Computed values

Within HSE06, a Si vacancy with added 4 H near the interface of pseudomorphic Si0.75Ge0.25 on Si(001) (3.4 Å deep in Si0.75Ge0.25, measured from interface 1) (remark: one site in one model; shallow levels aren't counted) is found to have a stable charge across the gap of Si0.75Ge0.25 of 0.00 e. Within HISS, interstitial O near the interface of Al2O3 on Al0.25Ga0.75N(0001) (0.9 Å into the amorphous Al2O3 from interface 1, the Ga face, (0001), of Al0.25Ga0.75N against Al2O3, bonded to 3 Al at charge +1, bonded to 3 Al at charge -2) (remark: one site in one model; the defect moves or rebonds away from this site; the same calculation in HSE06 missed its lab check) is found to have a transition level above valence band of Al0.25Ga0.75N (0/-2) of 2.27 eV. the •Si≡Si3 defect near the HfO2/Si(001) interface (0.7 Å into the Si from interface 2, the lower (001) face of Si against HfO2, total charge 0, reaction: Si-H + HCl → Si-Cl + H2) was studied in r2SCAN (remark: one path at one site in one model; not checked against measurements), where its reaction energy from separated reactants to separated products equals -0.87 eV. Within RPBE, Ca2Pt2Cd (Immm) (remark: not checked against measurements) is found to have a ballistic conductance per area (across the (001) plane) of 0.356 ×10¹⁵ S/m², a ballistic conductance per area (across the (100) plane) of 0.536 ×10¹⁵ S/m², a ballistic conductance per area (across the (010) plane) of 0.527 ×10¹⁵ S/m², a ballistic conductance per area (across the (110) plane) of 0.546 ×10¹⁵ S/m², a ballistic conductance per area (across the (101) plane) of 0.535 ×10¹⁵ S/m² and a ballistic conductance per area (across the (011) plane) of 0.490 ×10¹⁵ S/m².